Crystal; Space group; Case; Functional; Remark; Result
ordered CuIn0.5Ga0.5; P4/mmm; at the lattice parameters of Ir2InGa; DFT-PBEsol; -; min. optical phonon freq. at Γ (imag. as negative) 73.64 cm^-1
ordered Hf0.25Zr0.75VGe; I4mm; -; DFT (LDA); doubtful: it includes the strain energy of another functional's geometry; formation energy from the elements -0.71 eV/atom
titanium indium nitride Ti3InN; Pm-3m; +1.5% uniaxial strain parallel to [001]; hybrid DFT (HSE06); -; calculated band gap E_g 0.00 eV
LiVOsSi; F-43m; -; vdW-DF-cx; -; cell volume per atom 12.6 Å³/atom